Calculated properties

thermal atomic layer deposition of rhodium on Rh(211) from rhodium acetylacetonate (Rh(acac)3) and O3, doses: 10 Pa for 2 s then 100 Pa for 10 s, with 5 s purges, acac: acetylacetonate by a mean-field microkinetic model on RPBE//rev-vdW-DF2 (worse than guessing on published processes) (remark: this model missed its lab check; every site acts as a step edge in the model; the model has no sink for the precursor's carbon, so any that stays limits growth; crowding rests on a rough rule; saturation is unsure, as dense layers rebuild the surface; etching; that may be false, as this functional puts deposition too far uphill; the outcome rests on a by-product's vapour pressure, which is very unsure; etching may be this functional's error) → net GPC (Rh, 400 °C) -3.1 atoms/nm²